Q: What does r2SCAN+rVV10 give for KGaAl2SnP4 [P63mc]?
A: The magnetic moment is 0.0 μB per atom.